DFT results

* PdCuZn2 [P4/mmm]: r²SCAN wavelength (dip in reflectance) 440 nm, reflectance (dip in reflectance) 37 %
* V2MnB2 [Immm, orthorhombic]: r²SCAN wavelength (dip in reflectance) 530 nm, reflectance (dip in reflectance) 49 %
* Mg3Pd2In2 [R-3m, rhombohedral]: r²SCAN wavelength (dip in reflectance) 650 nm, reflectance (dip in reflectance) 56 %
* Ti2NbZn [P4/mmm]: r²SCAN wavelength (dip in reflectance) 660 nm, reflectance (dip in reflectance) 52 %
* Y3RuRh2 [P4/mmm, tetragonal]: r²SCAN wavelength (dip in reflectance) 430 nm, reflectance (dip in reflectance) 36 %
* Sc4NiRu2Zn [R-3m, rhombohedral]: r²SCAN wavelength (dip in reflectance) 520 nm, reflectance (dip in reflectance) 40 %
* ZrCu3 [Pmmn, orthorhombic]: r²SCAN wavelength (dip in reflectance) 530 nm, reflectance (dip in reflectance) 48 %
* TiSnSe2 [R-3m, rhombohedral]: r²SCAN wavelength (dip in reflectance) 700 nm, reflectance (dip in reflectance) 48 %
* Hf6RuGa2 [P-62m, hexagonal]: r²SCAN wavelength (dip in reflectance) 570 nm, reflectance (dip in reflectance) 46 %
* NbPd2 [Immm, orthorhombic]: r²SCAN wavelength (dip in reflectance) 550 nm, reflectance (dip in reflectance) 51 %
* Cu2VSe4 [P-42m, tetragonal]: r²SCAN+rVV10 wavelength (dip in reflectance) 550 nm, reflectance (dip in reflectance) 28 %
* Hf4SiN3 [P63/mmc, hexagonal]: r²SCAN wavelength (dip in reflectance) 500 nm, reflectance (dip in reflectance) 65 %
* SrAg2Si2 [I4/mmm, tetragonal]: r²SCAN wavelength (dip in reflectance) 610 nm, reflectance (dip in reflectance) 32 %
* Y6InTe5 [C2/m]: r²SCAN+rVV10 wavelength (dip in reflectance) 400 nm, reflectance (dip in reflectance) 22 %
* HfTi2Se6 [P-31m, trigonal]: r²SCAN+rVV10 wavelength (dip in reflectance) 490 nm, reflectance (dip in reflectance) 27 %
* Ca3MgAl [Cmcm]: r²SCAN wavelength (dip in reflectance) 470 nm, reflectance (dip in reflectance) 46 %